DFT results

## Ru₃V, film, in (111) orientation,, thickness ~9 Å, Ir replacing the outermost Ru atoms
DFT-r2SCAN results
remark: doubtful
DOS within ~0.2 eV of EF: 1.016 states/eV per atom